Calculated properties

compound; symmetry; case; theory; work function [eV]
Nb₂TiSnS₈; Cm, #8; sheet, 2-layer-thick film; HSE12; 6.00
(110) In₂SbTe surface; P4/mmm, #123; 12.2 Å thick film; PBEsol; 4.39